- ordered CrTa₀.₅Nb₀.₅F₆ (I4/mmm, #139): r²SCAN calculated density 3.917 g/cm³, mean nearest-neighbor separation 1.970 Å, length of lattice vector a 5.680 Å, cell length c 15.92 Å, Ta–neighbour distance averaged over the 6 closest atoms 1.964 Å, Nb–neighbour distance averaged over the 6 closest atoms 2.051 Å
- ordered RuAl₁.₅Ga₀.₅ (C2, #5): HSE06 calculated density 7.138 g/cm³, mean nearest-neighbor separation 2.556 Å, length of lattice vector a 4.692 Å, cell length b 8.009 Å, cell length c 4.948 Å, angle between the a and c axes of the conventional cell 118.0 deg
- ordered ZrNbTa₂Si₀.₅Ge₁.₅ (I4mm, #107): r²SCAN calculated density 10.42 g/cm³, mean nearest-neighbor separation 2.717 Å, length of lattice vector a 5.370 Å, cell length c 14.79 Å, Ge–neighbour distance averaged over the 9 closest atoms 2.764 Å, Si–neighbour distance averaged over the 9 closest atoms 2.736 Å
- Cu₃SnSb (P2₁/m, #11): PBEsol calculated density 8.598 g/cm³, mean nearest-neighbor separation 2.587 Å, length of lattice vector a 5.495 Å, cell length b 4.032 Å, cell length c 7.614 Å, angle between the a and c axes of the conventional cell 99.27 deg
- RuZn₃Cd₃ (C2/m, #12): r²SCAN calculated density 8.449 g/cm³, mean nearest-neighbor separation 2.749 Å, length of lattice vector a 7.796 Å, cell length b 7.991 Å, cell length c 5.485 Å, angle between the a and c axes of the conventional cell 133.1 deg
- Zn3Cd5Te8 (P1): PBEsol calculated density 4.944 g/cm³, mean nearest-neighbor separation 2.682 Å, length of lattice vector a 8.319 Å, cell length b 8.670 Å, cell length c 8.894 Å, Zn–neighbour distance averaged over the 4 closest atoms 2.668 Å
- Ni₈CuAu₂ (C2/m, #12): PBEsol calculated density 11.96 g/cm³, mean nearest-neighbor separation 2.469 Å, length of lattice vector a 8.064 Å, cell length b 3.589 Å, cell length c 9.205 Å, angle between the a and c axes of the conventional cell 105.0 deg
- ordered YAgTe₁.₅Se₀.₅ (P3̄m1, #164): HSE06 calculated density 6.369 g/cm³, mean nearest-neighbor separation 2.960 Å, length of lattice vector a 8.561 Å, cell length c 7.027 Å, Se–neighbour distance averaged over the 6 closest atoms 3.040 Å, Te–neighbour distance averaged over the 6 closest atoms 3.033 Å